First-principles data

DFT-r2SCAN gives Al6 O1 Zr10 in No. 162 a d ln μ/d ln V of the magnetic moment μ of 8.47 and a bulk modulus −V(∂P/∂V) of 103 GPa. DFT-r2SCAN gives FePt4CuGa2 in P4/mmm a d ln μ/d ln V of the magnetic moment μ of 0.41 and a bulk modulus −V(∂P/∂V) of 206 GPa. r2SCAN+rVV10 predicts that S2 Se4 Ta1 V2 in No. 156 has a d ln μ/d ln V of the magnetic moment μ of 0.51 and a bulk modulus −V(∂P/∂V) of 32.2 GPa. DFT-r2SCAN predicts that Hf1 Ru3 Sc2 Si3 in No. 38 has a d ln μ/d ln V of the magnetic moment μ of 4.81 and a bulk modulus −V(∂P/∂V) of 179 GPa.